We ran r2SCAN on an O atom (bonded to 2 In and 2 Ga; 3.65 Å from the defect) at an O vacancy (charge +2; the missing O was bonded to 3 In and 1 Ga; nearest metals In at 2.1 Å, Ga at 2.3 Å, In at 2.5 Å, In at 3.0 Å and Ga at 3.3 Å) in amorphous InGaZnO4 (remark: such values missed their lab check; a learned potential made the glass; includes a lasting rearrangement of the glass; the sign means little, as η is near 1) and found that its NQCC C_Q for ¹⁷O is -1.03 MHz and its EFG asymmetry parameter η is 0.95.